Computed values

rev-vdW-DF2 run on O adsorbed on the Ru(0001) surface with 1.9 preadsorbed EtCp ligands per nm², slab cell with a surface area of 1.59 nm² finished: shortest bond from adsorbate O to surface Ru = 2.00 Å